{"compound": "strontium arsenate", "space_group": "P2_1/c", "method": "r2SCAN", "me* [mₑ]": 0.49}
{"compound": "Sr6CdHf(BO3)6", "space_group": "R-3", "method": "r2SCAN", "me* [mₑ]": 0.66}
{"compound": "Tl2CdF8 (thallium cadmium fluoride)", "space_group": "C2/m", "method": "r2SCAN", "me* [mₑ]": 0.45}
{"compound": "CdIn4As4S", "space_group": "R3m", "method": "r²SCAN+rVV10", "me* [mₑ]": 0.03}